GGA-PBEsol run on Ge1 Si3 (space group P2/m) finished: calculated minimum vertical band gap = 0.568 eV
GGA-PBEsol run on magnesium yttrium oxide (MgY2O4) (space group I4/mmm) finished: average volume per atom = 11.8 Å^3/atom
DFT-LDA run on tin iron niobium oxide (Sn2FeNbO6) (space group Pmm2), ε_[010] = +1.6%, uniaxial finished: largest atomic spin magnetic moment = 3.867 μB
r²SCAN run on marcasite-type OsP2, ε_[100] = -2%, uniaxial finished: strain energy = 6.967 meV atom⁻¹, longitudinal stress in uniaxial tension (+) or compression (−) = -7.492 GPa